Computed values

| formula | system | functional | remark | result |
|---|---|---|---|---|
| Al(111)/w-Zn0.67Mg0.33O(0001)/Al(111) capacitor in short circuit | 8 cation planes thick, ordered alloy with zigzag chains of the rarer cation, fcc Al strained to fit the film, single domain | RPBE on r2SCAN+rVV10 geometries | the same calculation in HSE06 missed its lab check; an electrode reconstructed; an interface reacted; carriers spilled into the film in r2SCAN+rVV10, so barriers and fields reflect a pinned band edge, not the interface | electron barrier (interface that the polarization points away from) -0.35 eV; electron barrier (interface that the polarization points toward) -0.39 eV; hole barrier (interface that the polarization points away from) 2.17 eV; hole barrier (interface that the polarization points toward) 2.22 eV |
| short-circuited TiN(111)/Hf0.5Zr0.5O2(001)/TiN(111) capacitor with a polar Pca2_1 film and Ti-terminated electrodes | 8 cation layers thick, ordered alloy, rock-salt TiN strained to match the film, abrupt interfaces, single domain, polarization referenced to cubic fluorite, 1/2 extra O per outermost cation at the top interface, polarization pointing away from that interface | RPBE on r2SCAN+rVV10 geometries | the same calculation in HSE06 missed its lab check; the film became distorted at an interface | electron barrier (interface that the polarization points away from) 0.59 eV; electron barrier (interface that the polarization points toward) 0.46 eV; hole barrier (interface that the polarization points away from) 3.54 eV; hole barrier (interface that the polarization points toward) 3.67 eV |
| a shorted capacitor of polar (Pca21) ZrO2 (001) between Mo(110) electrodes | 8 cation planes thick, bcc Mo strained to fit the film, abrupt single-domain model, polarization counted from cubic fluorite | r2SCAN+rVV10 | the same calculation in HSE06 missed its lab check | electron barrier (interface that the polarization points away from) 1.48 eV; electron barrier (interface that the polarization points toward) 1.28 eV; hole barrier (interface that the polarization points away from) 2.93 eV; hole barrier (interface that the polarization points toward) 3.13 eV |
| short-circuited Ru(0001)/Hf0.5Zr0.5O2(111)/Ru(0001) capacitor with a polar Pca2_1 film | 6 cation planes thick, ordered alloy, hcp Ru strained to fit the film, abrupt single-domain model, polarization counted from cubic fluorite, with Nb in place of all the outermost cations and 1/2 O added for each outermost cation at its top interface, polarized away from the top interface | TASK on r2SCAN+rVV10 geometries | the same calculation in HSE06 missed its lab check | electron barrier (interface that the polarization points away from) 1.64 eV; electron barrier (interface that the polarization points toward) 2.41 eV; hole barrier (interface that the polarization points away from) 3.66 eV; hole barrier (interface that the polarization points toward) 2.89 eV |
| shorted capacitor of monoclinic (P21/c) HfO2 (001) between Ti-ended TiN(111) electrodes | 8 cation planes thick, clamped to the polar phase's lattice, twofold axis a along the polar phase's long axis, rock-salt TiN strained to fit the film, abrupt single-domain model | PBEsol on r2SCAN+rVV10 geometries | the same calculation in HSE06 missed its lab check | electron barrier (mean of both interfaces) 0.41 eV; hole barrier (mean of both interfaces) 3.58 eV |
| a shorted capacitor of polar (Pca21) Hf0.5Zr0.5O2 (001) between Pt(111) electrodes | 8 cation planes thick, ordered alloy, fcc Pt strained to fit the film, abrupt single-domain model, polarization counted from cubic fluorite | PBEsol with a finer k-mesh on r2SCAN+rVV10 geometries | the same calculation in HSE06 missed its lab check; the electrode is strained by up to 5.7%; an electrode reconstructed | electron barrier (interface that the polarization points away from) 2.46 eV; electron barrier (interface that the polarization points toward) 2.58 eV; hole barrier (interface that the polarization points away from) 1.57 eV; hole barrier (interface that the polarization points toward) 1.45 eV |
| short-circuited metal-ferroelectric-metal capacitor of P4mm PbTiO3(001) with RuO2-terminated SrRuO3(001) as the metal | abrupt interfaces, cubic-phase perovskite SrRuO3 strained to match a single-domain, PbO-terminated film of 25 cation planes | r2SCAN+rVV10 | the same calculation in HSE06 missed its lab check; carriers spilled into the film in r2SCAN+rVV10, so barriers and fields reflect a pinned band edge, not the interface | electron barrier (interface that the polarization points away from) 1.37 eV; electron barrier (interface that the polarization points toward) -0.03 eV; hole barrier (interface that the polarization points away from) 0.63 eV; hole barrier (interface that the polarization points toward) 2.03 eV |
| Pd(111)/w-Al0.67Sc0.33N(0001)/Pd(111) capacitor in short circuit | 8 cation layers thick, ordered alloy with minority cations in zigzag chains, fcc Pd strained to match the film, abrupt interfaces, single domain | PBEsol with a finer k-mesh on r2SCAN+rVV10 geometries | the same calculation in HSE06 missed its lab check | electron barrier (interface that the polarization points away from) 1.71 eV; electron barrier (interface that the polarization points toward) 1.46 eV; hole barrier (interface that the polarization points away from) 1.03 eV; hole barrier (interface that the polarization points toward) 1.28 eV |
| wurtzite Al0.67Sc0.33N(0001) sandwiched between short-circuited Hf(0001) electrodes | t = 8 cation layers, cation-ordered alloy (minority species in zigzag chains), Hf (hcp) strained to lattice-match the film, monodomain state | HSE06 band edges on the r2SCAN+rVV10 line-up | this method missed its lab check; an interface reacted; a band edge is near the Fermi level in r2SCAN+rVV10, so carriers may spill into the film | electron barrier (interface that the polarization points away from) 0.45 eV; electron barrier (interface that the polarization points toward) 1.20 eV; hole barrier (interface that the polarization points away from) 3.65 eV; hole barrier (interface that the polarization points toward) 2.91 eV |
| short-circuited metal-ferroelectric-metal capacitor of P4mm BaTiO3(001) with RuO2-terminated SrRuO3(001) as the metal | 17 cation planes thick, ending in BaO, cubic perovskite SrRuO3 strained to fit the film, abrupt single-domain model, with Pb in place of all the outermost cations at its top interface, polarized away from the top interface | RPBE on r2SCAN+rVV10 geometries | the same calculation in HSE06 missed its lab check; a band edge is near the Fermi level in r2SCAN+rVV10, so carriers may spill into the film | electron barrier (interface that the polarization points away from) 0.74 eV; electron barrier (interface that the polarization points toward) 0.09 eV; hole barrier (interface that the polarization points away from) 1.16 eV; hole barrier (interface that the polarization points toward) 1.80 eV |
| short-circuited Mo(110)/Hf0.5Zr0.5O2(001)/Mo(110) capacitor with a polar Pca2_1 film | 8 cation planes thick, ordered alloy, bcc Mo strained to fit the film, abrupt single-domain model, polarization counted from cubic fluorite, with Nb in place of all the outermost cations and 1/2 O added for each outermost cation at its top interface, polarized away from the top interface | RPBE on r2SCAN+rVV10 geometries | the same calculation in HSE06 missed its lab check | electron barrier (interface that the polarization points away from) 1.87 eV; electron barrier (interface that the polarization points toward) 1.29 eV; hole barrier (interface that the polarization points away from) 2.29 eV; hole barrier (interface that the polarization points toward) 2.87 eV |
| short-circuited capacitor of tetragonal P4mm KNbO3(001) with Co-terminated CoAl(001) electrodes | single-domain NbO2-terminated slab, 17 cation layers thick, CsCl-type CoAl constrained to the slab's in-plane lattice, abrupt contacts | LDA on r2SCAN+rVV10 geometries | the same calculation in HSE06 missed its lab check; sensitive to the k-mesh; carriers spilled into the film in r2SCAN+rVV10, so barriers and fields reflect a pinned band edge, not the interface | electron barrier (interface that the polarization points away from) 0.31 eV; electron barrier (interface that the polarization points toward) -0.38 eV; hole barrier (interface that the polarization points away from) 1.21 eV; hole barrier (interface that the polarization points toward) 1.89 eV |
| short-circuited metal-ferroelectric-metal capacitor of P4mm BaTiO3(001) with SrO-terminated SrMoO3(001) as the metal | abrupt interfaces, cubic-phase perovskite SrMoO3 strained to match a single-domain, TiO2-terminated film of 17 cation planes | spin-polarized r2SCAN+rVV10 on geometries relaxed without spin | the same calculation in HSE06 missed its lab check; carriers spilled into the film in r2SCAN+rVV10, so barriers and fields reflect a pinned band edge, not the interface | electron barrier (interface that the polarization points away from) 0.14 eV; electron barrier (interface that the polarization points toward) -0.28 eV; hole barrier (interface that the polarization points away from) 2.07 eV; hole barrier (interface that the polarization points toward) 2.49 eV |
| short-circuited WN(0001)/Hf0.5Zr0.5O2(111)/WN(0001) capacitor with a polar Pca2_1 film and N-terminated electrodes | tFE = 6 cation layers, ordered alloy, WN (NiAs type) strained to match the FE, single domain, abrupt electrode/FE interfaces, P = 0 for cubic fluorite | LDA on r2SCAN+rVV10 geometries | the same calculation in HSE06 missed its lab check; an electrode reconstructed | electron barrier (interface that the polarization points away from) 1.47 eV; electron barrier (interface that the polarization points toward) 2.03 eV; hole barrier (interface that the polarization points away from) 2.50 eV; hole barrier (interface that the polarization points toward) 1.94 eV |
| ferroelectric t-BaTiO3(001) (P4mm) between (001)-oriented platinum plates with no voltage across them | 13 cation planes thick, ending in BaO, fcc Pt strained to fit the film, abrupt single-domain model | r2SCAN+rVV10 | the same calculation in HSE06 missed its lab check | electron barrier (interface that the polarization points away from) 0.59 eV; electron barrier (interface that the polarization points toward) 1.02 eV; hole barrier (interface that the polarization points away from) 1.65 eV; hole barrier (interface that the polarization points toward) 1.21 eV |
| a shorted capacitor of wurtzite Al0.67Sc0.33N (0001) between N-ended HfN(111) electrodes | 8 cation planes thick, ordered alloy with zigzag chains of the rarer cation, rock-salt HfN strained to fit the film, abrupt single-domain model | HSE06 band edges on the r2SCAN+rVV10 line-up | this method missed its lab check; an electrode reconstructed | electron barrier (interface that the polarization points away from) 2.25 eV; electron barrier (interface that the polarization points toward) 1.42 eV; hole barrier (interface that the polarization points away from) 1.79 eV; hole barrier (interface that the polarization points toward) 2.62 eV |
| polar o-phase (Pca21) Hf0.5Zr0.5O2 (111) layer between two grounded Au (111) contacts | thickness = 6 cation planes, ordered alloy configuration, misfit strain applied to the fcc Au electrodes, abrupt interfaces and a single domain assumed, polarization w.r.t. nonpolar cubic fluorite | r2SCAN+rVV10 | the same calculation in HSE06 missed its lab check; the electrode is strained by up to 7.2%; an electrode reconstructed | electron barrier (interface that the polarization points away from) 2.52 eV; electron barrier (interface that the polarization points toward) 2.16 eV; hole barrier (interface that the polarization points away from) 2.08 eV; hole barrier (interface that the polarization points toward) 2.44 eV |
| ferroelectric t-PbTiO3(001) (P4mm) between (001)-oriented chromium plates with no voltage across them | film: 17 cation layers, termination: TiO2, electrodes: Cr (bcc) strained to the film, model: abrupt single-domain | RPBE on r2SCAN+rVV10 geometries | the same calculation in HSE06 missed its lab check; carriers spilled into the film in r2SCAN+rVV10, so barriers and fields reflect a pinned band edge, not the interface | electron barrier (interface that the polarization points away from) 0.19 eV; electron barrier (interface that the polarization points toward) -0.29 eV; hole barrier (interface that the polarization points away from) 1.55 eV; hole barrier (interface that the polarization points toward) 2.02 eV |
| hexagonal wurtzite GaN(0001) slab between the O-terminated (101) surfaces of two RuO2 electrodes shorted together | film thickness 8 cation planes, misfit strain taken up by rutile RuO2, no domain walls | PBEsol with a finer k-mesh on r2SCAN+rVV10 geometries | the same calculation in HSE06 missed its lab check; the electrode is strained by up to 5.2%; an electrode reconstructed; an interface reacted; in GaN, electron barriers came out too high and hole barriers too low | electron barrier (interface that the polarization points away from) 1.33 eV; electron barrier (interface that the polarization points toward) 0.62 eV; hole barrier (interface that the polarization points away from) 0.62 eV; hole barrier (interface that the polarization points toward) 1.33 eV |
| shorted capacitor of polar (Pca21) Hf0.5Zr0.5O2 (001) on Ti-ended TiN(111) and under W(110) | 8 cation planes thick, ordered alloy, rock-salt TiN and bcc W strained to fit the film, abrupt single-domain model, polarization counted from cubic fluorite, polarized toward the top interface | spin-polarized r2SCAN+rVV10 on geometries relaxed without spin | the same calculation in HSE06 missed its lab check | electron barrier (interface that the polarization points away from) 1.18 eV; electron barrier (interface that the polarization points toward) 1.96 eV; hole barrier (interface that the polarization points away from) 3.46 eV; hole barrier (interface that the polarization points toward) 2.67 eV |
| wurtzite-phase AlN(0001) film with top and bottom RhAl(110) electrodes shorted together | tFE = 8 cation layers, RhAl (CsCl type) strained to match the FE, single domain, abrupt metal/FE interfaces | TASK on r2SCAN+rVV10 geometries | the same calculation in HSE06 missed its lab check; the electrode is strained by up to 6.4%; sensitive to the k-mesh | electron barrier (interface that the polarization points away from) 3.94 eV; electron barrier (interface that the polarization points toward) 3.80 eV; hole barrier (interface that the polarization points away from) 2.06 eV; hole barrier (interface that the polarization points toward) 2.20 eV |
| a shorted capacitor of tetragonal (P4mm) PbZr0.5Ti0.5O3 (001) between VO2-ended SrVO3(001) electrodes | 17 cation planes thick, ending in PbO, ordered alloy, cubic perovskite SrVO3 strained to fit the film, abrupt single-domain model | PBEsol on r2SCAN+rVV10 geometries | the same calculation in HSE06 missed its lab check; sensitive to spin; a band edge is near the Fermi level in r2SCAN+rVV10, so carriers may spill into the film | electron barrier (interface that the polarization points away from) 1.05 eV; electron barrier (interface that the polarization points toward) -0.03 eV; hole barrier (interface that the polarization points away from) 1.35 eV; hole barrier (interface that the polarization points toward) 2.44 eV |
| short-circuited W(110)/Hf0.5Zr0.5O2(001)/W(110) capacitor with a polar Pca2_1 film | 8 cation layers thick, ordered alloy, bcc W strained to match the film, abrupt interfaces, single domain, polarization relative to cubic fluorite, 1/2 extra N per outermost cation at the top interface, P pointing away from that interface | TASK on r2SCAN+rVV10 geometries | the same calculation in HSE06 missed its lab check | electron barrier (interface that the polarization points away from) 2.17 eV; electron barrier (interface that the polarization points toward) 2.28 eV; hole barrier (interface that the polarization points away from) 3.18 eV; hole barrier (interface that the polarization points toward) 3.07 eV |
| a shorted capacitor of polar (Pca21) ZrO2 (111) between W(111) electrodes | 6 cation planes thick, bcc W strained to fit the film, abrupt single-domain model, polarization counted from cubic fluorite | TASK on r2SCAN+rVV10 geometries | the same calculation in HSE06 missed its lab check; the electrode is strained by up to 7.2% | electron barrier (interface that the polarization points away from) 1.09 eV; electron barrier (interface that the polarization points toward) 1.26 eV; hole barrier (interface that the polarization points away from) 4.05 eV; hole barrier (interface that the polarization points toward) 3.88 eV |
| a shorted capacitor of polar (Pca21) Hf0.5Zr0.5O2 (001) on W(110) and under Mo(110) | 8 cation planes thick, ordered alloy, bcc W and bcc Mo strained to fit the film, abrupt single-domain model, polarization counted from cubic fluorite, polarized away from the top interface | HSE06 band edges on the r2SCAN+rVV10 line-up | this method missed its lab check; sensitive to the k-mesh | electron barrier (interface that the polarization points away from) 2.10 eV; electron barrier (interface that the polarization points toward) 2.31 eV; hole barrier (interface that the polarization points away from) 3.67 eV; hole barrier (interface that the polarization points toward) 3.46 eV |
| SrRuO3(001)/wz-AlN(0001)/SrRuO3(001) heterostructure in short circuit with SrO electrode termination at both interfaces | single-domain ferroelectric 8 cation planes thick, misfit taken up by straining cubic perovskite SrRuO3, abrupt interfaces | r2SCAN+rVV10 | the same calculation in HSE06 missed its lab check; an electrode reconstructed; carriers spilled into the film in r2SCAN+rVV10, so barriers and fields reflect a pinned band edge, not the interface | electron barrier (interface that the polarization points away from) 5.07 eV; electron barrier (interface that the polarization points toward) 0.10 eV; hole barrier (interface that the polarization points away from) -0.34 eV; hole barrier (interface that the polarization points toward) 4.63 eV |
| a shorted capacitor of polar (Pca21) ZrO2 (001) between Ru(0001) electrodes | 8 cation planes thick, hcp Ru strained to fit the film, abrupt single-domain model, polarization counted from cubic fluorite | RPBE on r2SCAN+rVV10 geometries | the same calculation in HSE06 missed its lab check; the electrode is strained by up to 5.5% | electron barrier (interface that the polarization points away from) 1.76 eV; electron barrier (interface that the polarization points toward) 1.94 eV; hole barrier (interface that the polarization points away from) 2.19 eV; hole barrier (interface that the polarization points toward) 2.01 eV |
| slab of hexagonal wurtzite Ga0.67Sc0.33N(0001) in contact on both sides with the N-terminated surface of short-circuited MoN(0001) electrodes | 8 cation layers, cation-ordered alloy with the minority species in zigzag chains, NiAs-structured MoN strained into lattice match with the film, sharp-interface monodomain model | RPBE on r2SCAN+rVV10 geometries | the same calculation in HSE06 missed its lab check; an electrode reconstructed | electron barrier (interface that the polarization points away from) 2.63 eV; electron barrier (interface that the polarization points toward) 2.41 eV; hole barrier (interface that the polarization points away from) 0.53 eV; hole barrier (interface that the polarization points toward) 0.75 eV |
| Mo(110)/w-Al0.67Sc0.33N(0001)/Mo(110) capacitor in short circuit | thickness 6 cation layers, zigzag-chain ordering of the minority cation, bcc-Mo strained to the film's in-plane lattice, single domain, abrupt interfaces | TASK on r2SCAN+rVV10 geometries | the same calculation in HSE06 missed its lab check; the film is so thin that its interfaces distort its middle | electron barrier (interface that the polarization points away from) 1.24 eV; electron barrier (interface that the polarization points toward) 1.78 eV; hole barrier (interface that the polarization points away from) 2.68 eV; hole barrier (interface that the polarization points toward) 2.14 eV |
| wurtzite Al0.75Sc0.25N(0001) sandwiched between short-circuited Zr(0001) electrodes | t = 8 cation layers, cation-ordered alloy (minority species in zigzag chains), Zr (hcp) strained to lattice-match the film, monodomain state | PBEsol with a finer k-mesh on r2SCAN+rVV10 geometries | the same calculation in HSE06 missed its lab check; an interface reacted | electron barrier (interface that the polarization points away from) 0.65 eV; electron barrier (interface that the polarization points toward) 1.48 eV; hole barrier (interface that the polarization points away from) 3.02 eV; hole barrier (interface that the polarization points toward) 2.19 eV |
| slab of hexagonal wurtzite AlN(0001) in contact on both sides with the W-terminated surface of short-circuited WN(0001) electrodes | tFE = 8 cation layers, WN (NiAs type) strained to match the FE, single domain, abrupt metal/FE interfaces | LDA on r2SCAN+rVV10 geometries | the same calculation in HSE06 missed its lab check | electron barrier (interface that the polarization points away from) 1.96 eV; electron barrier (interface that the polarization points toward) 2.67 eV; hole barrier (interface that the polarization points away from) 2.38 eV; hole barrier (interface that the polarization points toward) 1.67 eV |
| a shorted capacitor of tetragonal (P42/nmc) HfO2 (100) between Mo(110) electrodes | 8 cation planes thick, clamped to the polar phase's lattice, pseudocubic indices, fourfold axis in the plane along the polar phase's long axis, bcc Mo strained to fit the film, abrupt single-domain model | r2SCAN+rVV10 | the same calculation in HSE06 missed its lab check | electron barrier (mean of both interfaces) 1.46 eV; hole barrier (mean of both interfaces) 3.60 eV |